RPBE//r²SCAN+rVV10 gives the reaction GaCl3(g) → GaCl2* + Cl* (dissociative adsorption; GaCl2 goes to the Sb atom and Cl to the Ga atom) at two bonded surface atoms (bare Ga and bare Sb) on clean (110) face of GaSb (1.58 nm² cell) (remark: r2SCAN+rVV10 missed its lab check on barriers) an energy barrier measured from the adsorbed state of 0.63 eV, an E$_{TS}$ relative to separated reactants of -0.31 eV and a reverse barrier of 0.21 eV.
r²SCAN+rVV10 predicts that the band of the antisymmetric N-C stretch of CH2 bonded to C and N (mixed with the rock of CH3 bonded to C; rock of CH2 bonded to C and N; one mode per cell) at the reacting site after the step O-H* + SiMe3(NEt2) → O-SiMe2(NEt2)* + CH4 on OH-terminated amorphous SiO$_2$ (4.1 OH nm⁻²) (1.5 nm² cell) (remark: such values missed their lab check in r2SCAN+rVV10; one small patch, and a learned potential made the glass; the product may have lower forms) has a harmonic normal-mode frequency of 1164 cm-1.
r²SCAN+rVV10 gives W(NtBu)2(NMe2)2 adsorbed on Si(100)-(2×1), with one NH2 and one H on each dimer, and every NH2 on the same side of the row (coverage 0.42 per nm², intact) a shortest non-bonded adsorbate W to surface H distance of 3.10 angstrom.
optB88-vdW//rev-vdW-DF2 predicts that the dissociation of adsorbed H$_2$O$_2$ into adsorbed OOH and H on CO-precovered Ir(111) (7.8 CO per nm²) (1.03 nm² cell) (remark: the same calculation in rev-vdW-DF2 missed its lab check on clean surfaces' barriers; the layer rearranges into a higher form than its reference, and a lower one may exist; any barrier to entering the layer is left out) has a transition-state energy relative to the gas-phase reactant of 0.18 eV.
r2SCAN gives the oxygen-vacancy–hydrogen complex near the interface of m-HfO$_2$(001) grown on a-SiO$_2$ (1.5 Å into the monoclinic HfO2 from interface 1) (remark: one site in one model; a metastable level in HSE06; the passivant doesn't stay bonded at the defect; the defect moves or rebonds away from this site; its depth differs with its charge; the same calculation in HSE06 missed its lab check) a Fermi level above the monoclinic HfO$_2$ VBM at which charge states +3 and +2 have equal formation energy of 3.10 eV and a Fermi level above the monoclinic HfO$_2$ VBM at which charge states +2 and +1 have equal formation energy of 1.50 eV.
PBEsol ΔSCF on r²SCAN+rVV10 geometries gives a surface Rh atom (bonded to 9 Rh, and to Ga of the adsorbate; level with the adsorbate-free surface's top heavy atom; one of 2 alike) beside reacted GaCl3 (split into ClGa (on Rh) and 2 × Cl (on Rh)) on clean Rh(111) (coverage 1.01 per nm²) (remark: its lab check passed, but had no case like this; other products may be lower) a BE(Rh 3d5/2) relative to the Fermi edge with single-line experimental calibration of 306.77 eV and a Rh 3d5/2 CLS relative to the substrate component of -0.45 eV.
r2SCAN gives Si_Al at the RuAl(110)//Ti(0001) CSL interface (one solute atom per 1.26 nm², matched at 10:18 surface cells, rotated by 5.3°, Ti strained by -2.2% and -4.2%) (remark: this method missed its lab check; an idealized interface, with no sites tried inside the Ti; a lower structure may exist; a lower, rearranged form isn't counted; the conductor would break within itself first) a change in Griffith work of interfacial separation per solute atom (Rice-Wang, negative if embrittling), solute on the RuAl fracture surface of -0.08 eV and an areal change in work of separation caused by the solute (negative if embrittling), solute on the RuAl fracture surface of -0.01 J m-2.
optB86b-vdW on r²SCAN geometries predicts that Mg on Mo's site in MoN (space group Pnma) (remark: not checked against measurements; the perfect host can distort, which makes this less sure) has a solution energy of Mg relative to bulk Mg and bulk Mo of -0.67 eV.
RPBE on rescaled r²SCAN geometries gives B bound to the Nb vacancy in NbAl$_3$ (niobium trialuminide) (space group I4/mmm) (B next to 4 Al and 1 Nb) (remark: not checked against measurements; a site further from the vacancy may bind it more) a binding energy E$_b$ between the vacancy and the B interstitial (zero-point vibrations omitted, positive if binding is favourable) of -0.28 eV and a B–vacancy binding energy (relative to interstitial B, positive for attraction, with r2SCAN ZPE correction) of -0.24 eV.
LAK on r²SCAN geometries predicts that a Ga atom (bonded to 4 O; to 5 O without the defect; 3.66 Å from the defect) at an O vacancy (charge 0; the missing O was bonded to 3 Ga; nearest metals Ga at 1.4 Å, Ga at 1.7 Å, Ga at 2.0 Å, Ga at 3.3 Å and Ga at 3.7 Å) in amorphous In-Ga-Zn-O (In:Ga:Zn = 1:4:1) (remark: such values missed their lab check; a learned potential made the glass; includes a lasting rearrangement of the glass) has a C_Q (e²qQ/h) of ⁷¹Ga of 15.8 MHz.
HSE06 predicts that Ge on Al's site next to Ti on Al's site in wurtzite AlN (space group P63mc) (charge +1, spin 1/2, about Cs symmetry, nucleus: Ti with 4 N at 1.95 to 2.11 Å, part of the defect and with the most spin) has a ∫(ρ↑ − ρ↓) dV over the atom's Voronoi cell of 0.870 electrons, a l = 0 projected spin population in the atom's PAW sphere of 0.007 electrons, a net p-electron spin within the atom's projector augmented-wave sphere of 0.007 electrons and an atomic d spin population ρ$_d$ (PAW sphere) of 0.816 electrons.
rev-vdW-DF2 predicts that bond scission in CH$_2$C(CH$_2$)NCHC* giving CH$_2$C(CH$_2$)N* and CHC* on the Si-terminated (111) facet of NiSi$_2$ bearing 15.6 Si adatoms per nm² (1.15 nm² cell) (remark: this method missed its lab check on clean surfaces' barriers; the barrier may be too high, as the path starts above the reactants' lowest state; the surface itself rearranges) has a transition-state destabilisation relative to the clean surface, both energies referenced to the gas (positive = less stable) of 0.45 eV.
PBEsol ΔSCF on r²SCAN+rVV10 geometries gives an I atom (bonded to Ta of the surface; one of 2 alike) of reacted SiI4 (split into I2Si (on Ta) and 2 × I (on Ta)) on bare, distorted (100) surface of cubic TaN (coverage 0.65 per nm²) (remark: its lab check passed, but had no case like this; the thin slab distorts; the surface is metastable, as it has a lower form; the slab is probably too thin, so it may be 0.4 eV off; other products may be lower) a BE(I 3d5/2) relative to the Fermi edge with single-line experimental calibration of 619.32 eV.
r²SCAN with semicore states gives an O atom (bonded to 3 Ga at 1.86 to 1.90 Å) in amorphous gallium-zinc oxide (2:1 Ga:Zn) (defect-free, quenched sample 7) (remark: such values missed their lab check; a learned potential made the glass) a ¹⁷O C_Q of 5.68 MHz.
HSE06 gives Li$_\text{Ga}$ in α-gallium oxide (space group R$\bar{3}$c) a nearest-neighbour Li–O distance, charge state +3 of 1.78 angstrom, an off-center displacement of Li (charge state +3) of 0.59 angstrom, a nearest-neighbour Li–O distance, charge state 0 of 1.87 angstrom, an off-center displacement of Li (charge state 0) of 0.30 angstrom, a nearest-neighbour Li–O distance, charge state -2 of 1.97 angstrom and an off-center displacement of Li (charge state -2) of 0.09 angstrom.
r²SCAN with semicore states gives an O atom (bonded to 1 In, 1 Ga and 1 Zn at 1.85 to 2.03 Å) in amorphous In-Ga-Zn-O (In:Ga:Zn = 3:2:1) (defect-free, quenched sample 6) (remark: such values missed their lab check; a learned potential made the glass) a ¹⁷O C_Q of 5.56 MHz.
B3LYP-D4/C-PCM with no outer waters predicts that aqueous [Mn(C6H6O7)(H2O)3] (octahedral, sextet, ligand bound by 1 alcohol OH and 2 carboxyl O, protonated at carboxyl O and coordinated alcohol O; ligand, in any protonation state: citrate) has a shortest manganese–carboxyl oxygen bond length of 2.099 angstrom, a d$_{max}$(Mn–O_carboxyl) of 2.175 angstrom, a bond length between Mn and the ligand's alcohol OH of 2.287 angstrom, a shortest Mn–OH2 bond length of 2.207 angstrom and a maximum Mn–O(water) bond length of 2.220 angstrom.
G0W0@ωB97X-D3(BJ)//ωB97X-D3(BJ) predicts that gaseous WCl3Br (name: bromotrichlorotungsten) (remark: not checked against measurements) has an ionization energy of occupied level 1, counted from the highest, degenerate levels grouped of 8.3 eV, an ionization energy of occupied level 2, counted from the highest, degenerate levels grouped of 11.3 eV, an ionization energy of occupied level 3, counted from the highest, degenerate levels grouped of 11.6 eV, an ionization energy of occupied level 4, counted from the highest, degenerate levels grouped of 12.0 eV, an ionization energy of occupied level 5, counted from the highest, degenerate levels grouped of 12.2 eV and an ionization energy of occupied level 6, counted from the highest, degenerate levels grouped of 12.7 eV.
r2SCAN gives a Zn atom (bonded to 4 O; 3.00 Å from the defect) at an O vacancy (charge +2; the missing O was bonded to 2 In and 1 Ga; nearest metals In at 2.3 Å, Ga at 2.6 Å, In at 2.8 Å, Zn at 3.0 Å and In at 3.8 Å) in amorphous In-Ga-Zn-O (In:Ga:Zn = 4:1:1) (remark: not checked against measurements; a learned potential made the glass; without the cell's charged background, about 0.2 eV higher per unit of positive charge; with the core hole its sign may differ) an initial-state ΔBE(Zn 1s) vs. the Zn mean in the defect-free film of -0.15 eV and a Zn 1s binding energy shift in the initial-state approximation, relative to the same atom without the defect of 0.04 eV.
rev-vdW-DF2 predicts that H elimination from AlH$_3$(N(CH$_3$)$_3$)* on Ru(0001) precovered by 9.8 O/nm², yielding AlH$_2$(N(CH$_3$)$_3$)* + H* (1.02 nm² cell) (remark: this method missed its lab check on clean surfaces' barriers; the layer rearranges into a higher form than its reference, and a lower one may exist) has a transition-state destabilisation relative to the clean surface, both energies referenced to the gas (positive = less stable) of 1.00 eV.
r²SCAN on HSE06 geometries gives C on O's site next to C on O's site in HfO2 (space group Pca21) (charge +1, spin 1/2, on the O site with 4 Hf at a mean 2.18 Å and the O site with 4 Hf at a mean 2.18 Å, about C1 symmetry, nucleus: Hf with 5 O at 2.03 to 2.22 Å and 2 C at 2.23 to 2.26 Å, 2.23 Å from the atom with the most spin) (remark: the electron may be partly the host's own) a ∫(ρ↑ − ρ↓) dV over the atom's Voronoi cell of 0.119 electrons.
rev-vdW-DF2 predicts that Ti(CH3NCH2)(N(CH3)2)2Cp adsorbed on Si/Ti-terminated C54-TiSi2(131) (axes a < b < c) (remark: this method missed its lab check; a bond is so stretched that an adsorbate may be little more than its pieces) has a formation energy referenced to solid Ti and gas-phase CH$_4$, NH$_3$ and H$_2$ of 7.07 eV.
optB86b-vdW gives bilayer WSSe along the AbA BcB → AbA CaC sliding path (bottom layer Se-W-S, top layer S-W-Se, read upward) (under a vertical pressure of 1 GPa, sites lettered from the bottom, anions in capitals) (remark: not checked against measurements; sensitive to the choice of valence shells) a γ$_{DW}$ (shear, Frenkel-Kontorova) of 1.152 eV/nm, a Frenkel-Kontorova tensile soliton energy of 1.813 eV/nm and a tensile domain wall thickness in the FK model of 5.53 nm.
r2SCAN predicts that a near-interface Si_C defect in Al$_2$O$_3$/4H-SiC(0001) (5.8 Å into the 4H-SiC from interface 2, the C face, (000-1), of 4H-SiC against Al2O3, at a site bonded to 4 Si) (remark: one site in one model; the same calculation in HSE06 missed its lab check) has a thermodynamic transition level ε(+1/0) relative to the 4H-SiC valence band maximum of 0.11 eV.
r2SCAN predicts that an O atom (bonded to 1 Ga and 2 Zn; 3.77 Å from the defect) at an O vacancy holding one H (charge -1; as H on metal; the missing O was bonded to 4 Zn; nearest metals Zn at 1.8 Å, Zn at 1.8 Å, Zn at 2.0 Å, Zn at 2.2 Å and Ga at 3.1 Å) in amorphous gallium-zinc oxide (1:2 Ga:Zn) (remark: not checked against measurements; a learned potential made the glass; it may ionize in a larger cell; metals trap two of the electrons, and in HSE06 such forms are almost never as stable as charge +1; without the cell's charged background, about 0.2 eV higher per unit of positive charge; with the core hole its sign may differ) has an initial-state ΔBE(O 1s) vs. the O mean in the defect-free film of -0.51 eV and an O 1s binding energy shift in the initial-state approximation, relative to the same atom without the defect of -0.13 eV.
optB88-vdW//rev-vdW-DF2 gives Al(N(CH$_3$)$_2$)2Cl on an Al-terminated D0₂₃-ZrAl$_3$(110) slab (remark: the same calculation in rev-vdW-DF2 missed its lab check) a ΔE$_{ads}$ (negative for stable adsorption) of -3.02 eV and a ΔE$_{form}$, energy zero set by solid Al and CH$_4$, NH$_3$, HCl and H$_2$ gases of -1.16 eV.
HSE06 ΔSCF on r²SCAN+rVV10 geometries predicts that a Ti atom (bonded to 4 O, and to N of the surface) of intact adsorbed Ti(OiPr)4 on pristine β-Si$_3$N$_4$(0001) (coverage 0.67 per nm²) (remark: not checked against measurements; the surface is metastable, as it has a lower form; less sure, as electrons probably drifted into a level that the hole pulls down; less sure for a transition metal in a compound) has a core-level Ti 2p3/2 binding-energy shift (relative to Ti bonded to 4 O in gaseous Ti(OiPr)4) of 0.88 eV.
PBEsol predicts that the coherent Ir(111)/Ru(0001) interface doped with Zn (one solute atom per 0.77 nm², matched at 1:1 surface cells, rotated by 0°, Ru strained by 0.5% and 0.5%) (remark: not checked against measurements; an idealized interface, with no sites tried inside the Ru) has a ΔE$_{seg}$ for the most stable segregation site, bulk Ir substitutional reference (negative = attractive) of -0.01 eV.
HSE06 ΔSCF on r²SCAN geometries gives Al$_\text{C}$-Sn$_\text{C}$ in C (carbon) (space group Fd$\bar{3}$m) (charge +1, atom: C with 3 C at 1.50 to 1.61 Å, 1 Al at 1.80 Å and 1 Sn at 2.37 Å, 1.8 Å from the defect) (remark: such values missed their lab check; one k-point can split like atoms by about 0.3 eV) a C 1s core-level binding energy shift from the defect-free crystal of -0.35 eV.
HSE06 (partly with r²SCAN force constants) + T-matrix predicts that As$_\text{O}$ in ZnInGaO$_4$ (indium gallium zinc oxide) (space group R3m) (ordered model, (1 Ga + 3 Zn)-coordinated O site, charge -1) (remark: not checked against measurements; the defect's scattering is probably a little low; a charged defect's resonance can depend on the cell's size; the change in the bonds probably reaches beyond the atoms calculated; the real, disordered material conducts heat much less well) has a lowest resonance frequency in phonon scattering from the phase shifts, including broad resonances of 2.1 THz.
LDA predicts that vacancy-compensated Be-doped HfO$_2$ (monoclinic, P21/c) with 3.12% Be on cation sites and 1.56% vacancies on O sites (clamped to the polar phase's (001) plane at +2% biaxial strain, in its own lowest orientation, one quasi-random Hf31BeO63 cell) (remark: not checked against measurements) has an energy relative to the polar orthorhombic Pca2_1 film of -88.0 meV per formula unit.
rev-vdW-DF2 gives the band of the S-H stretch of weakly hydrogen-bonded SH2 bonded to Zn (the lower in wavenumber of 2 such; one mode per cell) at the reacting site before the step S-H* + MoO2Cl2 → S-MoO2Cl* + HCl on (110) face of zinc-blende ZnS covered with one H$_2$S per outermost zinc atom, with one in three molecules dissociated into SH and H (1.2 nm² cell) a harmonic normal-mode frequency of 2240 cm-1.